Computed values

1. HoHfGe (space group P4/nmm): LDA modulus of rigidity 48 GPa, Young's modulus E 123 GPa